With LDA, we obtain for NbWSe3Te (No. 156) a volume of 21.3 Å3/atom. Calculations on Cd4Bi2O (No. 139) with r²SCAN yield a volume of 23.8 Å3/atom.